First-principles data

r2SCAN+rVV10 run on a free-standing (110) film of 5 cation layers cut from rutile (P42/mnm) SnO2, bare (remark: not checked against measurements) finished: surface stress σs parallel to the 3.20 Å side of the cell (+ tensile, − compressive) = 2.82 N/m, surface stress f⊥ (perpendicular to the 3.20 Å cell edge, positive for tension) = -1.33 N/m, absolute in-plane shear surface stress parallel to the 3.20 Å cell edge = 0.00 N/m